DFT results

Calculations on Dy2 O14 S2 Te2 Zn1 (P-1) (temp. 300 K) with DFT-r2SCAN yield a frequency below which heat is carried (90%) of 163 cm-1.